Computed values

monoclinic HfO2, pair made of a substitutional C impurity at the O site and a substitutional Y impurity at the Hf site / PBE0 / metastable (0/1-) defect level above the top of the valence band 3.81 eV / metastable (1-/2-) defect level above the top of the valence band 3.73 eV